Calculated properties

HSE06 on r²SCAN geometries predicts that interstitial Ni in amorphous La₂Hf₂O₇ (charge +2, Fermi level at mid-gap, mean over cells' lowest sites) (remark: not checked against measurements; a learned potential made the glass) has an insertion energy relative to an isolated Ni atom of -3.16 eV.
r²SCAN-D4//ωB97X-D3(BJ) gives the gas-phase abstraction SiCl(CH3)3 + Cl → SiCl(CH2)(CH3)2 + HCl (remark: the same calculation in ωB97M-V missed its lab check on activation energies; the saddle lies below the separated products) an activation enthalpy ΔH‡ at 298 K for the doublet pathway from isolated reactants of -41.4 kJ mol⁻¹.
PBEsol predicts that a single Cu atom adsorbed on Al(111) at a biaxial strain of −1.5% (remark: the same calculation in r2SCAN+rVV10 missed its lab check on metal adatoms) has an adsorption energy referenced to the isolated gas-phase atom (negative if bound) of -3.131 eV.
PBEsol on rescaled r²SCAN geometries predicts that an interstitial iodine atom (Iᵢ) in tetragonal TiAl₃ (I4/mmm, no. 139) (I takes a site of Al and pushes that atom out, under 1 bar of I2, if no compound forms) (remark: not checked against measurements; the lowest interstitial has a host atom off its site, which may take a high barrier to reach; a lower, broken-up form of the interstitial isn't counted) has a common logarithm of the equilibrium I-to-host atom ratio in solid solution at 100 °C of -66.5, a common logarithm of the equilibrium I-to-host atom ratio in solid solution at 400 °C of -39.0 and a common logarithm of the equilibrium I-to-host atom ratio in solid solution at 800 °C of -26.2.
harmonic transition-state theory on RPBE//rev-vdW-DF2 gives the loss of one Cl atom from adsorbed RhCl(PF₃)₂ to the Rh(211) surface, leaving Rh(PF₃)₂* and Cl*, at a chlorine precoverage of 5.6 atoms per nm² (1.78 nm² cell) (remark: a bond is so stretched that an adsorbate may be little more than its pieces; an adsorbed state may be short-lived; it may split as it lands; the saddle has no imaginary mode on a rigid slab; may be too fast, as any rise to the separated fragments isn't counted) a log10 k_f(200 °C) in s⁻¹ of 10.9, a log10 k_f(300 °C) in s⁻¹ of 11.2 and a log10 k_f(400 °C) in s⁻¹ of 11.4.
PBE0-D3(BJ)/SMD//B3LYP-D4 gives the aqueous-phase Ge–Ge cleavage reaction of Ge(GeH₃)(OH)₂-GeH₃ (a cluster model for Ge) with HF (no further explicit waters, etchant at 1 mol/L, an alternative to the lowest path found, dissociative path) (remark: this method missed its lab check; ωB97M-V's barriers for Ge and SiGe are far above those from measured etch rates) a maximum Gibbs energy rise from the reactants or any minimum to a later transition state at 25 °C of 188.0 kJ mol⁻¹.
r²SCAN+rVV10 with HSE06 band edges gives a potassium-on-antimony substitution (KSb) in tellurantimony (Sb₂Te₃) (remark: a further charge may be stable; this method missed its lab check) a highest stable charge state of 0.00 e and a lowest charge state that is stable of -2 e.
r2SCAN gives near-interfacial nitrogen vacancy in the Si₃N₄/GaN(11̄00) system (1.6 Å into the GaN from interface 2, at a site bonded to 4 Ga) (remark: one site in one model; a charge may be bound only by the small cell; the same calculation in HSE06 missed its lab check) a spacing of the (q/q−1) and (q+1/q) charge transition levels, U_eff = ε(q/q−1) − ε(q+1/q), at q = -2 of 0.09 eV.